DFT results

## Yb3LuO4Cl4 (Pm)
rev-vdW-DF2 results
volume: 18 Å3/atom

## Sr4RhPt (C2/c)
WC results
average DOS within approximately ±0.4 eV of the Fermi level: 0.445 states/eV per atom